{"compound": "Al₂NP", "space_group": "Pmn2₁", "method": "rMS-RPBEl", "theoretical minimum direct energy gap [eV]": 0.518}
{"compound": "Cs₂MgSiS₄", "space_group": "I-42m", "method": "HSE06", "theoretical minimum direct energy gap [eV]": 4.501}
{"compound": "CsTlO₂", "space_group": "R-3m", "system": "biaxially strained by -1.5% in the (0001) plane", "method": "mTASK", "theoretical minimum direct energy gap [eV]": 2.177}
{"compound": "BaCdOSe", "space_group": "P6₃mc", "system": "fixed BaCdOS cell", "method": "DD-RSH-CAM", "theoretical minimum direct energy gap [eV]": 3.357}